the reaction SiH3SiH2* → SiH3* + SiH2* on Si-terminated ZrSi2(021) (axes c < a < b) by rev-vdW-DF2 (remark: not checked against measurements) → energy change of the surface reaction, each species adsorbed on its own -0.72 eV